chlorine incorporated in place of oxygen in an amorphous oxide of In, Ga and Zn in the atomic ratio 3:2:1; HSE06 hybrid DFT (remark: a learned potential made the glass; not checked against measurements; some of the neutral vacancies are shallow in r2SCAN, and may ionise in a larger cell); standard deviation over sites of the Fermi level, counted upwards from the conduction band minimum, at which the ion takes two electrons and parts into a neutral O vacancy and a distant ion (charge +1): 0.30 eV